Simulation summary

Compound, Case, Method, Remark, Result
freestanding (100)-oriented antipolar Pbca ZrO₂ thin film with a thickness of 6 cation layers, "indices referred to a 10.1 × 5.3 × 5.1 Å cell, 1 O adsorbed as peroxide per 27 Å² surface cell on each side", r²SCAN+rVV10, not checked against measurements, "effective co-ordination number of cation layer 1, counting inwards from each face and averaging the two 6.0; effective co-ordination number of cation layer 2, counting inwards from each face and averaging the two 6.1; effective co-ordination number of cation layer 3, counting inwards from each face and averaging the two 6.8"
a free-standing (001) film of 6 cation layers cut from polar orthorhombic (Pca21) Hf0.5Zr0.5O2, "polar axis c, Hf and Zr in alternate planes, at -1.5% biaxial strain, bare, faces named by its polarization as cut", r²SCAN+rVV10, "not checked against measurements; the film left that phase as it relaxed, and what it became depends on the search", ECoN in cation layer 1 (numbered from the positive face of the polarization) 4.9; ECoN in cation layer 2 (numbered from the positive face of the polarization) 6.3; ECoN in cation layer 3 (numbered from the positive face of the polarization) 6.5; ECoN in cation layer 4 (numbered from the positive face of the polarization) 6.5; ECoN in cation layer 5 (numbered from the positive face of the polarization) 6.3; ECoN in cation layer 6 (numbered from the positive face of the polarization) 4.9